SCAN+rVV10 predicts that rhombohedral Mg-Zr-Au-Ga compound Mg2ZrAu2Ga2 in R-3m has a near-Fermi-level density of states (DOS, window half-width ≈ 0.2 eV) of 0.371 states/eV per atom.